With rev-vdW-DF2//r2SCAN+rVV10, we obtain for the etch step (*CH2)Si(CH3)3 + HF(g) + H2O(g) → *CH3 + H2O(g) + SiF(CH3)3(g) (HF breaking the last Si-C back bond, with H2O as the proton's relay) on hydroxylated (101) face of α-cristobalite (SiO2) bearing 4.9 Q³ silanols per nm² (cell area 1.63 nm²) (remark: not checked against measurements) a co-adsorption energy of both molecules before reaction (negative if bound) of -1.37 eV, a reaction energy (from the separated reactants to the separated products) of -1.26 eV, a reaction energy (from the separated reactants to the adsorbed products, before desorption) of -1.99 eV and a desorption energy of both gaseous products of 0.73 eV.
Calculations on the band of the symmetric N-H stretch of NH2 bonded to Si (one mode per cell) at the reacting site before the step N-HfCl3* + N2H4 → N-HfCl2(NHNH2)* + HCl (earlier: HfCl4 binds at N-H and loses Cl as HCl) on β-Si3N4(0001) with 6.0 NH2/nm² and 6.0 NH/nm² (1.5 nm² surface cell) with GGA-PBEsol (remark: not checked against measurements) yield an infrared intensity (per cell, field normal to the surface) of 4.4 km/mol.
Calculations on an O atom (bonded to 1 In and 2 Ga at 1.84 to 2.15 Å) in a-InGaO (In:Ga = 3:1) (quenched structure 6, no defects) with LAK on r2SCAN geometries (remark: such values missed their lab check; a learned potential made the glass) yield a quadrupole coupling C_Q of ¹⁷O of 3.99 MHz.
With r2SCAN meta-GGA, we obtain for interstitial Li in B4C (Cm) (remark: this charge state isn't settled) a distance from the Li atom to its nearest neighbour, B (charge -1) of 1.92 Å.
With RPBE ΔSCF on r2SCAN+rVV10 geometries, we obtain for a surface Pd atom (bonded to H and 9 Pd, and to Ge of the adsorbate; 0.1 Å above the adsorbate-free surface's top heavy atom; one of 3 alike) beside reacted GeH4 (split into GeH (on Pd) and 3 × H (on Pd)) on bare Pd(111) (coverage 0.95 per nm²) (remark: its lab check passed, but had no case like this; other products may be lower) a core-level Pd 3d5/2 binding energy (from the Fermi level, calibrated to one measured line) of 335.87 eV and a core-level Pd 3d5/2 binding-energy shift (relative to the substrate's own line) of 0.78 eV.
With DD-PBE0 on HSE06 geometries, we obtain for a substitutional Co impurity at the Hf site in hafnium(IV) silicate (I41/amd, tetragonal) (charge 0, spin 5/2, about Cs symmetry, nucleus: Si with 4 O at 1.58 to 1.66 Å, 3.3 Å from the atom with the most spin) a net spin on the atom (in its Voronoi cell) of -0.012 electrons.
Calculations on a shorted capacitor of polar (Pca21) HfO2 (001) between Hf-ended HfN(111) electrodes (8 cation planes thick, rock-salt HfN strained to fit the film, abrupt single-domain model, polarization counted from cubic fluorite) with r2SCAN+rVV10 (remark: this method missed its lab check; the electrode is strained by up to 5.8%; includes any change in the interface's bonding) yield a change in the electron barrier on polarization switching (pointing away from the electrode minus toward it) of -0.73 eV and an effective screening length of -0.052 Å.
With HSE06 on r2SCAN geometries, we obtain for an O atom (bonded to 4 In; 3.47 Å from the defect) at an O vacancy (charge +2; the missing O was bonded to 2 In and 2 Zn; nearest metals Zn at 1.8 Å, Zn at 2.0 Å, In at 2.4 Å, In at 2.4 Å and Ga at 3.1 Å) in amorphous In-Ga-Zn oxide (In:Ga:Zn = 5:1:3) (remark: such values missed their lab check; a learned potential made the glass; includes a lasting rearrangement of the glass) a quadrupole coupling C_Q of ¹⁷O of -3.92 MHz.
Calculations on the reaction Sn* + 4 F* + 4 HI(g) → Sn vacancy + SnI4(g) + 4 HF(g) at a top Sn atom (originally bonded to 6 F) on SnF4(001) (1.65 nm² cell) with r2SCAN+rVV10 (remark: this method missed its lab check on which materials etch) yield an overall reaction energy per atom removed of 2.03 eV.
With HSE06-D3(BJ)//r2SCAN+rVV10, we obtain for the reaction Si-H* + InEt3 → Si-InEt2* + C2H6 (ligand exchange on a hydrogen-ended surface) on Si(100)-(2×1):H (one H per dimer atom) (cell area 1.18 nm²) (remark: its k-points omit Γ, so the gap may be too wide) a calculated gap of the thin slab with its surface states (before the step) of 2.12 eV, a highest occupied level of the slab (before the step, relative to vacuum) of -5.50 eV, a lowest unoccupied level of the slab (before the step, relative to vacuum) of -3.38 eV, a calculated gap of the thin slab with its surface states (at the transition state) of 2.07 eV, a calculated gap of the thin slab with its surface states (after the step, with any gaseous product gone) of 2.12 eV and a highest occupied level of the slab (after the step, with any gaseous product gone, relative to vacuum) of -5.23 eV.
Calculations on a substitutional Rh impurity at the Sc site in bixbyite scandium sesquioxide (at the 8a Wyckoff position with 6 O nearest neighbours, average distance 2.12 Å) with r2SCAN meta-GGA yield a Bader charge of the Rh atom (defect charge -4) of -0.28 e.
With harmonic transition-state theory on optB88-vdW//rev-vdW-DF2, we obtain for the bond-breaking step SiH(CH3)3* → Si(CH3)3* + H* on iodine-precovered molybdenum (110), 5.3 I nm⁻² (supercell area of 1.12 nm²) (remark: the same calculation in rev-vdW-DF2 missed its lab check on clean surfaces' barriers; may be too fast, as any rise to the separated fragments isn't counted) a log10 of the forward rate constant in s⁻¹ (200 °C) of 3.0, a log10 of the forward rate constant in s⁻¹ (300 °C) of 4.3 and a log10 of the forward rate constant in s⁻¹ (400 °C) of 5.2.
With r2SCAN+rVV10, we obtain for a free-standing (001) film of 6 cation layers cut from monoclinic (P21/c) HfO2 (2×1 cell, bare, doped with 1 N for O and 1 F for O per 53 Å² cell, dopants in the second cation layer) (remark: this method missed its lab check) a segregation energy from the film's middle (negative if favorable) of -0.034 eV per N.
With DD-PBE0 on HSE06 geometries, we obtain for a substitutional N impurity at the O site paired with a substitutional Zn impurity at the In site in bixbyite diindium trioxide (charge +2, spin 1, on the In site with 6 O at a mean 2.19 Å, about C1 symmetry, nucleus: N with 1 O at 1.26 Å and 1 Zn at 2.21 Å, part of the defect and with the most spin) an isotropic ¹⁴N hyperfine coupling a of 18.4 MHz, an axial ¹⁴N hyperfine coupling b (A∥ = a + 2b) of -17.1 MHz, a quadrupole coupling eQVzz/h of ¹⁴N of 1.89 MHz and a net spin on the atom (in its Voronoi cell) of 1.214 electrons.
Calculations on an O atom (bonded to 1 In, 1 Ga and 1 Zn; 3.30 Å from the defect) at an O vacancy (charge +2; the missing O was bonded to 1 Ga and 3 Zn; nearest metals Zn at 2.3 Å, Zn at 2.4 Å, Zn at 2.6 Å, Ga at 3.0 Å and Zn at 3.4 Å) in a-InGaZnO (In:Ga:Zn = 2:1:3) with HSE06 on r2SCAN geometries (remark: such values missed their lab check; a learned potential made the glass) yield a quadrupole coupling C_Q of ¹⁷O of 5.95 MHz.
With HSE06 hybrid DFT, we obtain for a substitutional Ca impurity at the Y site paired with a substitutional N impurity at the O site in cubic yttrium sesquioxide (charge -1, spin 1/2, on the Y site with 6 O at a mean 2.28 Å, about C1 symmetry, nucleus: N with 3 Y at 2.27 to 2.34 Å and 1 Ca at 2.51 Å, part of the defect and with the most spin) an isotropic ¹⁴N hyperfine coupling a of 12.1 MHz, an axial ¹⁴N hyperfine coupling b (A∥ = a + 2b) of 36.2 MHz, a quadrupole coupling eQVzz/h of ¹⁴N of 6.55 MHz, a field-gradient asymmetry η of 0.17, a net spin on the atom (in its Voronoi cell) of 0.879 electrons and a net s spin on the atom (in its PAW sphere) of 0.015 electrons.
With optB88-vdW//rev-vdW-DF2, we obtain for the reaction AlH3(N(CH3)3)* → AlH2(N(CH3)3)* + H* on Al-terminated Al3Ti(110) precovered with 3.6 N(CH3)2 per nm² (1.4 nm² cell) (remark: the same calculation in rev-vdW-DF2 missed its lab check on clean surfaces' barriers; the layer rearranges into a higher form than its reference, and a lower one may exist; any barrier to entering the layer is left out) an energy of the transition state relative to the gas-phase reactant of -0.14 eV.
With r2SCAN meta-GGA, we obtain for a Zn atom (neighbours O at 1.94, 1.96 and 2.10 Å; H at 1.57 Å; nearest metal Zn at 2.82 Å; 1.57 Å from the defect) at an O vacancy with one H 4.1 Å away (charge -1; as H on metal; the missing O was bonded to 1 In and 3 Zn; the metals nearest to the vacant site are In at 1.4 Å, Zn at 1.8 Å, Zn at 2.1 Å, Zn at 2.7 Å and Zn at 3.3 Å) in a-InZnO (In:Zn = 1:3) (remark: not checked against measurements; a learned potential made the glass; it may ionize in a larger cell; metals trap two of the electrons, and in HSE06 such forms are almost never as stable as charge +1; without the cell's charged background, about 0.2 eV higher per unit of positive charge; with the core hole its sign may differ) an initial-state Zn 1s binding-energy shift (relative to its element's mean in the defect-free film) of 0.37 eV and an initial-state Zn 1s binding-energy shift (relative to the same atom without the defect) of 0.27 eV.
Calculations on a free-standing (112) slab of tetragonal (P42/nmc) ZrO2 with 8 cation layers (indices based on a 3.6 × 3.6 × 5.2 Å unit cell, bare surfaces) with r2SCAN on r2SCAN+rVV10 geometries (remark: not checked against measurements; it may have no barrier to the lower form; only metastable) yield a magnitude of the difference between its faces' vacuum levels of 0.01 eV.
With r2SCAN with HSE06 band edges, we obtain for a substitutional Sc impurity at the In site in InAlP2 (P-4m2, tetragonal) (best-case growth conditions for incorporation, μ_Sc = -3.39 eV and μ_In = -0.76 eV with the elemental standard states as zero) (remark: not checked against measurements) a formation energy with Fermi level at valence band top (charge 0) of 1.38 eV and a formation energy with Fermi level in mid gap of 1.38 eV.
With transition-state theory on HSE06-D3(BJ)//r2SCAN+rVV10, we obtain for the reaction H(g) + H* → H2(g) (abstraction by a radical) at a surface N adatom on H-terminated AlN(0001)-(2×2) with N adatoms (1.00 nm² supercell) (remark: r2SCAN+rVV10 missed its lab check on barriers) a log10 of the rate of crossing the barrier in s⁻¹ (from the gas at 1 Torr, per free site, 1100 °C) of 3.5, a log10 of the rate of crossing the barrier in s⁻¹ (from the gas at 1 Torr, per free site, 1350 °C) of 3.9 and a log10 of the rate of crossing the barrier in s⁻¹ (from the gas at 1 Torr, per free site, 1600 °C) of 4.2.
Calculations on RuSi(110) (CsCl type) with mixed Ru/Si termination and subsurface interstitial F (adsorbate density 9.6 F nm⁻² (7/cell), lowest-energy subsurface position of the weakest-bound atom for depths down to 2.15 Å, remaining adsorbates on the surface) with BEEF-vdW on rescaled rev-vdW-DF2 geometries (remark: the same calculation in rev-vdW-DF2 missed its lab check on pure metals; a host atom moved far off its site; metastable, as a structure with a displaced host atom lies over 1 eV lower; reference state: metastable, as a structure with another adatom moved lies lower) yield an energy relative to F on the surface of 3.72 eV.
Calculations on an In adatom on Ni(111) with RPBE (remark: the same calculation in r2SCAN+rVV10 missed its lab check on metal adatoms) yield an adsorption energy from the free atom (negative if bound) of -2.675 eV.
Calculations on an O atom (neighbours Zn at 1.97 Å (which has 4 O), Zn at 1.99 Å (4 O), In at 2.14 Å (6 O), In at 2.21 Å (5 O)) in a-InGaZnO (In:Ga:Zn = 3:1:2) (quenched structure 5, no defects, broadening of 1 eV, energy axis shifted so the ZnO peak matches experiment) with r2SCAN with half a core hole (remark: such values missed their lab check; a learned potential made the glass) yield an onset of the O K-edge absorption (where the cross-section reaches 0.25 Mb) of 532.10 eV, a centroid of the O K-edge absorption (over 528 to 548 eV) of 538.51 eV, a peak energy of the O K-edge absorption (1st of 2 peaks) of 534.0 eV and a peak energy of the O K-edge absorption (2nd of 2 peaks) of 537.8 eV.
With r2SCAN meta-GGA, we obtain for a substitutional Mg impurity at the Si site paired with a substitutional P impurity at the C site in 4H-carborundum (4H polytype, charge +1, nearly C3v symmetry, local vibrational mode: the 2nd highest of 3, mostly of atoms other than the defect's Mg, in a phonon gap) (remark: its lab check passed, but had no case like this; the ground state's spin is unsure) a harmonic wavenumber of 713 cm-1, a harmonic wavenumber (96-site cell, one k-point) of 719 cm-1 and a harmonic wavenumber (¹³C in place of ¹²C at a C 2.48 Å from the defect's Mg) of 701 cm-1.
With optB88-vdW//rev-vdW-DF2, we obtain for bond scission AlI3* → AlI2* + I* on Al/Ni-terminated NiAl(110) bearing 2.4 coadsorbed dimethylaminopropoxide (dmap) per nm² (1.64 nm² cell, dmap: 1-dimethylamino-2-propoxide) (remark: the same calculation in rev-vdW-DF2 missed its lab check on clean surfaces' barriers; the layer has a lower arrangement that the search missed; the saddle has no imaginary mode on a rigid slab; any barrier to entering the layer is left out) an energy of the transition state relative to the gas-phase reactant of -1.32 eV.
Calculations on near-interface H interstitial in GeO2/Ge(001) (on the a-GeO2 side, 0.3 Å from interface 1, bonds: 1 O at charge +1, 1 Ge at charge -1) with TASK (remark: one site in one model; includes a wider rearrangement of the stack; the same calculation in HSE06 missed its lab check) yield a transition level above valence band of Ge (+1/-1) of 0.33 eV.
Calculations on the band of the Cu-O stretch of O bonded to three Cu and Hf (mixed with the antisymmetric Hf-O stretch of O bonded to three Cu and Hf; the lower in wavenumber of 2 such; one mode per cell) at the reacting site after the step HfCl4 → HfCl3* + Cl* on adsorbate-free Cu2O(111) (1.2 nm² surface cell) with GGA-PBEsol (remark: not checked against measurements; another termination may be more stable; the product may have lower forms) yield an infrared intensity (per cell, field normal to the surface) of 0.0 km/mol.
Calculations on a hydroxyl's H at interstitial H (charge -1; with two electrons trapped on metals) in a-InGaZnO (In:Ga:Zn = 2:3:1) with r2SCAN meta-GGA (remark: such values missed their lab check, which had only other elements; a learned potential made the glass; some sites may ionize in a larger cell; some sites aren't minima in HSE06; some sites include a lasting rearrangement of the glass; most sites are probably less stable than at charge +1) yield a size of the quadrupole coupling C_Q of ²H (mean over 34 sites) of 0.223 MHz, a size of the quadrupole coupling C_Q of ²H (lowest of 34 sites) of 0.115 MHz, a size of the quadrupole coupling C_Q of ²H (highest of 34 sites) of 0.294 MHz, a scatter (1σ) of the size of the quadrupole coupling C_Q of ²H (over 34 sites) of 0.049 MHz, a size of the quadrupole coupling C_Q of ²H (mean over the 3 sites where its O is bonded to 2 Ga) of 0.226 MHz and a size of the quadrupole coupling C_Q of ²H (mean over the 6 sites where its O is bonded to 2 In and 1 Ga) of 0.226 MHz.
Calculations on a substitutional Sc impurity at the Mg site paired with a substitutional Sc impurity at the Mg site in rock-salt magnesium monoxide (ground-state structure at each charge state q) with HSE06 hybrid DFT (remark: the pair may not be bound; not checked against measurements) yield a change in formation energy at a hydrostatic volume change of -1.5% (charge +2, Fermi level at the valence band top) of 168 meV, a change in formation energy at a hydrostatic volume change of +1.5% (charge +2, Fermi level at the valence band top) of -157 meV, a change in formation energy at -2% biaxial strain in the (001) plane in the most favourable orientation (charge +2, Fermi level at the valence band top) of 424 meV, a change in formation energy at +2% biaxial strain in the (001) plane in the most favourable orientation (charge +2, Fermi level at the valence band top) of -217 meV, a change in formation energy at -1% strain under uniaxial stress along [110] in the most favourable orientation (charge +2, Fermi level at the valence band top) of 135 meV and a change in formation energy at +1% strain under uniaxial stress along [110] in the most favourable orientation (charge +2, Fermi level at the valence band top) of 18 meV.
Calculations on an ordered monolayer of the carboxylic acid C13H26O2 (R-COOH → RCOO* + ½ H2, R = dodecyl) on bare (110)-oriented niobium surface (Γ = 5.21 molecules nm⁻², 2/cell) with optB88-vdW on rev-vdW-DF2 geometries (remark: not checked against measurements; noisy by about 0.05 eV) yield a work function of the uncoated surface of 4.70 eV.
Calculations on one Sr adatom on free-standing monolayer 1H-MoS2 with one Mo replaced by Nb (initial adsorption site, periodic layer of 81 atoms per supercell) with r2SCAN+rVV10 (remark: the spin state depends on the k-mesh) yield a highest filled level relative to the vacuum (on the atom's side) of -3.05 eV and a lowest empty level relative to the vacuum (on the atom's side) of -2.91 eV.